Calculated properties

When BaNdCuO2(BO3) (space group P4bm) is calculated with r2SCAN+U (remark: Some of its fitted couplings may be false, so none of these values can be relied on), the mean local plus induced spin moment per Cu atom is 0.80 Bohr magnetons.

When AgAuIn (space group I4mm) is calculated with r2SCAN meta-GGA, the reflectance at 450 nm is 68 %, the reflectance at 550 nm is 68 %, the reflectance at 633 nm is 77 % and the reflectance at 650 nm is 79 %.